Simulation summary

Compound & Symmetry & Case & Functional & Remark & Result \\
\hline
B2 ZnLa (110) surface & - & - & the study of adsorption in HSE06+D4 (starting from r²SCAN's structures) & - & adsorption energy E_ads of COOH calculated using HSE06 with the D4 dispersion correction -1.92 eV; adsorption energy of COOH relative to that of HCOO at the HSE06-D4 level 1.44 eV; adsorption energy E_ads of HCOO calculated using HSE06 with the D4 dispersion correction -3.36 eV \\
Sc₄Ba₃O₉ & R3̄ & - & r2SCAN & - & atomic volume 14 Å³ per atom \\
Nb₂PdO₆ (111) surface & C2/c & - & r²SCAN+U+rVV10 & perhaps lowered by a distortion & surface energy γ 0.8 J m⁻² \\
Zn₄MgO₅ & P3m1 & - & r²SCAN+rVV10 & - & atomic volume 12 Å³ per atom \\
Mn₃Ca₄SbO₁₂ & P1̄ & - & r²SCAN+U & - & net magnetization 0.5 μB per atom \\
ZrHfO & P2₁/c & - & RPBE & −1.68 eV on another face & adsorption energy of OH calculated with the RPBE functional -2.216 eV \\
ilmenite-type ZnGeO₃ & R3̄ & Cl interstitial defect (Clᵢ) & r²SCAN, against HSE06's band edges & - & donor transition level below the conduction band minimum 1.08 eV; acceptor level above the VBM 3.34 eV; deepest defect transition level, from the nearer of the VBM and CBM 1.08 eV \\
Ga₃Zn₅Sr₂ & P4mm & - & r²SCAN, at 300 K with vibrations & - & r2SCAN volume at 300 K including vibrational effects 20.48 Å³ per atom \\
antiperovskite InNd₃N (100) surface & Pm3̄m & - & r2SCAN & on the Nd2N side of (100), N next to Nd, H to N and Nd & r2SCAN activation energy for dissociation of adsorbed NH₃ 0.61 eV; energy of the NH₃ dissociation transition state with the r2SCAN functional -0.141 eV \\
TiK₂TeS₂ & Cmcm & - & r²SCAN+rVV10 & - & atomic volume 28 Å³ per atom \\
AcCs₃F₆ & P2₁/c & - & r2SCAN & - & formation energy -3.5 eV/atom \\
CoCr2Se4 & C2/m & - & r2SCAN & - & shear modulus G 42 GPa; Young's modulus 103 GPa \\